compound	symmetry	theory	result
Na2CdSiSe4	I-42m	PBEsol	median energy of the optical transitions 5.253 eV
MoCoCu₂	P4/mmm, tetragonal	MACE-MPA-0 (machine-learned potential)	shear modulus (Hill average) 57.95 GPa; Young's modulus (Hill average) 157.8 GPa; elastic constant C11 253.0 GPa; elastic constant C12 202.8 GPa; elastic constant C13 147.9 GPa; elastic constant C33 229.6 GPa
SnGe₁₀C₃	Imm2, orthorhombic	r²SCAN	formation energy 0.66 eV per atom
MoSe₃ (molybdenum triselenide)	Pnma, orthorhombic	HSE06	theoretical smallest direct gap 0.595 eV